Simulation summary

isolated W adatom on W(110) with 0.25 ML of Sb substituted into the surface layer; r2SCAN+rVV10 (remark: the adatom is metastable, as it's lower once it enters or rearranges the surface; the adatom is partly embedded, or the surface buckles under it; the added element's arrangement is assumed); nearest W neighbor distance at the minimum-energy binding site 2.46 Å; height above the topmost atom of the clean surface at the most stable adsorption site 0.81 Å; Bader charge in the most favourable adsorption site -0.16 e; size of the adatom's Hirshfeld spin moment at its lowest-energy binding site 0.00 μ_B